First-principles data

Within PBE0-D3(BJ)//ωB97X-D3(BJ), the gas-phase insertion pathway from MoO2Cl2 + SiH2 to MoO2(SiH2Cl)Cl (remark: the same calculation in ωB97M-V missed its lab check on transition metals' reaction enthalpies; a species has a lower, rearranged form) is found to have a reaction enthalpy at 298 K of -217.3 kJ/mol.

Vacancy-assisted Co migration in Ru1 Ti1 (space group Pm-3m, #221) (on Ti's site, paired with a vacancy of Ti) was studied in PBEsol on r2SCAN geometries (remark: the same calculation in r2SCAN missed its lab check; an upper bound), where its activation energy of diffusion at a fixed vacancy concentration equals 2.93 eV.

A Zn atom (bonded to 4 O at 1.94 to 2.10 Å) (the higher in coupling of 2 such) in low-density amorphous InGaZnO4 (5.24 g/cm³) (defect-free, quenched sample 6) was studied in r2SCAN with semicore states (remark: such values missed their lab check; a learned potential made the glass), where its quadrupole coupling C_Q of ⁶⁷Zn equals 27.9 MHz.

the gas-phase reaction SiH2Cl2 + HF → SiH2FCl + HCl was studied in CCSD(T)//PBE0-D3(BJ), where its reaction enthalpy at 298 K equals -46.5 kJ/mol.

O vacancy in amorphous In–Zn–O with a cation ratio In:Zn of 1:3 (mean over sites, Fermi level at the conduction band minimum, against ½O2) was studied in DD-PBE0 (remark: a learned potential made the glass; not checked against measurements), where its formation energy (charge +2) equals 3.47 eV.

Within r2SCAN+rVV10 with HSE06 band edges, Au at the Mo position in 2H-MoS2 is found to have a zero phonon line (hole capture at charge -1) of 0.78 eV, a relaxation energy (hole capture at charge -1) of 0.07 eV and an emission width at 300 K (hole capture at charge -1) of 0.14 eV.

the SnS-type SnSe monolayer (at -1% biaxial strain, relaxed from a polar start) was studied in GGA-PBEsol (remark: not checked against measurements; it has no polar well), where its valence band maximum relative to the vacuum above equals -4.038 eV and its conduction band minimum relative to the vacuum above equals -3.453 eV.

Within r2SCAN+rVV10, a C atom (in C4H11NSi; bonded to 2 H, N and C) of the adsorbed product of the step N-SiH2(NEt2)* + H → N-SiH2(NEtCHMe)* + H2 (earlier: SiH2(NEt2)2 binds at N-H and loses NEt2 as HNEt2) on NH2/NH-terminated β-Si3N4(0001) with 6.0 NH2 nm⁻² and 6.0 NH nm⁻² (coverage 0.67 per nm²) (remark: the product may have lower forms) is found to have a bond length C-H of 1.09 Å, a bond length C-N of 1.46 Å, a bond length C-C of 1.52 Å and a height above the adsorbate-free surface's top heavy atom of 2.5 Å.

Within RPBE + Boltzmann transport, CaNiN (space group P42/mmc) (remark: the same calculation in r2SCAN missed its lab check) is found to have a phonon-limited resistivity at 673 K (along a) of 8.32 μΩ cm, a phonon-limited resistivity at 673 K (along c) of 361 μΩ cm and a phonon-limited resistivity at 673 K (averaged over directions) of 12.3 μΩ cm.

atomic H adsorbed on Ir(111) precovered with 5.6 CO per nm² (1.61 nm² cell) was studied in RPBE//rev-vdW-DF2 (remark: the same calculation in rev-vdW-DF2 missed its lab check on clean surfaces), where its formation energy (against H2(g)) equals -0.30 eV.

vacancy-compensated Mg-doped Pca2₁ ZrO2, Mg on 3.12% of cation sites and vacancies on 1.56% of O sites ((111) film at -3% biaxial strain, one quasi-random Zr31MgO63 cell) was studied in GGA-PBEsol (remark: not checked against measurements), where its mean static permittivity (at fixed strain) equals 25.6, its static permittivity normal to the film (at fixed strain) equals 27.6, its mean optical permittivity equals 5.44, its static permittivity along the long axis a (at fixed strain) equals 20.9, its static permittivity along b (at fixed strain) equals 25.8 and its static permittivity along the polar axis c (at fixed strain) equals 30.2.

the gas-phase dissociative ionization e⁻ + ZnCl2 → ZnCl + Cl⁺ + 2 e⁻ was studied in ωB97M-V//ωB97X-D3(BJ) (remark: not checked against measurements), where its thermochemical threshold energy at 0 K equals 17.39 eV.